First-principles data

HSE06-D3(BJ)//r2SCAN+rVV10 predicts that the reaction O-Ta(NtBu)(NMe2)2* + H2O → O-Ta(NtBu)(NMe2)(OH)* + HNMe2 (co-reactant's ligand exchange; following O-H* + Ta(NtBu)(NMe2)3 → O-Ta(NtBu)(NMe2)2* + HNMe2; the grafted Ta is bonded to one O of the surface) on α-cristobalite SiO2(101) with 4.9 single silanols per nm² (1.63 nm² cell) has a computed thin-slab band gap with surface states for the starting surface of 5.11 eV, an energy of the slab's highest occupied state with respect to vacuum prior to reaction of -5.97 eV, a lowest unoccupied eigenvalue of the slab prior to the step (E_vac = 0) of -0.86 eV, a computed energy gap of the reacted thin slab including surface states once any gaseous product has left of 5.31 eV, an E_HOMO (slab, vs. vacuum, after reaction, any gas product removed) of -6.37 eV and an E_LUMO of the reacted slab vs. vacuum (any gas-phase product removed) of -1.05 eV.